Calculated properties

Within r2SCAN+rVV10, the etch step (*Ge)2(*SiH)Ge• + COF2(g) → (*Ge)2(*SiH)GeF + COF(g) (the dangling bond taking F from COF2) on hydrogen-passivated Si0.5Ge0.5(100)-2×1 surface with a single H bonded to every dimer atom (computational cell spanning 1.22 nm² in the surface plane) (remark: its k-points omit Γ, so the gap may be too wide; one random arrangement of the alloy) is found to have a lowest unoccupied level of the slab (after the step, with any gaseous product gone, relative to vacuum) of -3.73 eV. The reaction N-Zr(NH2)(NMe2)2* + NH3 → N-Zr(NH2)2(NMe2)* + HNMe2 (co-reactant's ligand exchange; following N-H* + Zr(NMe2)4 → N-Zr(NMe2)3* + HNMe2 and then N-Zr(NMe2)3* + NH3 → N-Zr(NH2)(NMe2)2* + HNMe2; the grafted Zr is bonded to one NH and one NH2 of the surface) on β-Si3N4(0001) with NH2 at 6.0 × 10¹⁴ cm⁻² and NH at 6.0 × 10¹⁴ cm⁻² (calculated in a cell of 1.50 square nanometers) was studied in HSE06-D3(BJ)//r2SCAN+rVV10, where its lowest unoccupied level of the slab (after the step, with any gaseous product gone, relative to vacuum) equals -0.87 eV. The reaction O-H* + SiH3Cl → O-SiH3* + HCl (first ligand exchange) on amorphous SiO2 with 4.1 OH per nm² (1.45 nm² cell) was studied in HSE06-D3(BJ)//r2SCAN+rVV10 (remark: one patch of a glass that a learned potential made), where its lowest unoccupied level of the slab (after the step, with any gaseous product gone, relative to vacuum) equals -1.44 eV.